First-principles data

hybrid DFT (HSE06) run on orthorhombic lead tetroxide (space group Pbam) finished: unit cell dimension a = 7.147 Å, unit-cell parameter b = 9.944 Å, c-axis length = 3.439 Å
DFT (r2SCAN) run on monoclinic HfZr₃Mo₄Si₄ (space group Pm) finished: density = 7.832 g/cc, mean NN distance = 2.594 Å, unit cell dimension a = 6.973 Å, unit-cell parameter b = 3.513 Å, c-axis length = 8.208 Å, β angle of the conventional unit cell = 90.02 deg
DFT (r2SCAN) run on Fe2CoGe (space group F-43m), Cd substituting for Ge, 1 in 8 (remark: doubtful: it includes the strain energy of another functional's geometry) finished: energy of substitution = 2.01 eV
DFT-LDA run on SrZnF4 (space group I41/a), (001) surface, 8.7 Å film finished: calculated E_gap = 4.76 eV
DFT (PBEsol) run on tetragonal magnesium dicarbide (space group P4₂/mnm), indium substituting for magnesium, substitution level 1/16 (remark: doubtful: the cell's symmetry or starting geometry may have kept it from a lower structure) finished: energy of substitution = 2.78 eV
r²SCAN+D3(BJ)-ATM run on tetragonal SnGe₁₁ (space group P4̄m2), boron substituting for germanium (site 1 of 6), substitution level 1/44 (remark: doubtful: it includes the strain energy of another functional's geometry) finished: energy of substitution = 1.00 eV
DFT (PBEsol) run on hexagonal CaSb (space group P6₃/mmc) finished: calculated E_gap = 0.00 eV
OFR2 run on VMo3Ga2C2 (space group P3m1), neutral C-on-Ga antisite (next to 6 Ga and 6 Mo), 32-atom cell, from the pure elements (remark: doubtful: it includes the strain energy of another functional's geometry) finished: ΔEf = 3.13 eV